According to DFT-HSE06, a (101̄)-oriented InPSe₂S₂ surface (C2) (terminated by half a plane of Se, with S beneath, from the bulk band edges) has an electron affinity χ of 4.0 eV.